DFT results

With hybrid DFT (HSE06), we obtain for MgZnCd4S2Se4 in Cm, No. 8 a ΔE_mix vs. Cm MgZn5S2Se4 and Cm MgCd5S2Se4 of 3.638 meV atom⁻¹.